Task: estimate the PBEsol result for ordered Ti₂Ge₀.₅Si₀.₅ [I422].
Answer: DOS within ~0.2 eV of E_F 0.517 states/eV per atom, G_VRH 102.0 GPa, Hill-averaged Young's modulus 247.5 GPa, single-crystal elastic constant C11 245.4 GPa, single-crystal elastic constant C12 98.21 GPa and single-crystal elastic constant C13 80.45 GPa

Task: estimate the HSE06 result for Rb₂Be₂Br₅Cl [Cm] (remark: doubtful: it includes the strain energy of another functional's geometry).
Answer: formation energy referenced to the Cmc21 phases of RbBeCl₃ and RbBeBr₃ -0.480 meV atom⁻¹

Task: estimate the r2SCAN result for ScRhZn4 [F-43m] (+1.2% uniaxial strain along [001]).
Answer: strain energy 1.380 meV atom⁻¹ and σ_uniaxial (tensile > 0) 2.551 GPa

Task: estimate the r2SCAN result for LiAg₂SbS₄ [I4̄] (-1% strain applied along the [110] axis).
Answer: theoretical E_gap 1.2 eV

Task: estimate the SevenNet-0 (machine-learned potential) result for Ba₃SrCu₂O₄Se₂ [I4mm].
Answer: polycrystalline transverse sound velocity 2.221 km s⁻¹ and θ_D from the mean sound velocity 270.2 K

Q: What does PBEsol give for Lu₂MnNi₃Ge₄ [C222]?
A: The formation energy is -0.6 eV/atom.

Q: What does HSE06 give for CoNi₂Si₃P₆ [C2]?
A: The volume is 16 Å^3/atom.

Task: estimate the MACE-MPA-0 (machine-learned potential) result for MgNiO₂ [I4₁/amd] (under biaxial strain of +2% in the (001) plane, other dimensions fixed) (remark: not the ground state).
Answer: strain energy 8.207 meV atom⁻¹ and average in-plane stress (tensile positive) 6.606 GPa